Simulation summary

* Ga4Al4As6BiSb [Pm]: r2SCAN meta-GGA alloy formation enthalpy from the R3m parent compounds Ga₂Al₂As₃Sb and Ga₂Al₂As₃Bi 0.726 meV/atom